Simulation summary

Formula	System	Theory	Remark	Core-level O 1s binding-energy shift (relative to O bonded to C in gaseous CoCp(CO)2, after adding the adsorbate-free surface's work function) [eV]
(2×2)-O_fcc/Ir(111) at θ_O = 0.25	O atom (in C6H5CoO; bonded to C, and to Ir of the surface) of reacted CoCp(CO)2 (split into C6H5CoO (on Ir) and CO (on Ir)), coverage 0.98 per nm²	PBEsol ΔSCF on r2SCAN+rVV10 geometries	not checked against measurements; other products may be lower	-2.16